optB88-vdW//rev-vdW-DF2 run on reaction AlH3(N(CH3)3)* → AlH2(N(CH3)3)* + H* on Al/Ir-terminated IrAl(110) precovered with 2.9 PF3 per nm², supercell area of 1.02 nm² (remark: the same calculation in rev-vdW-DF2 missed its lab check on clean surfaces' barriers; a bond is so stretched that an adsorbate may be little more than its pieces; it may split as it lands) finished: transition-state energy relative to the adsorbed reactant = 0.23 eV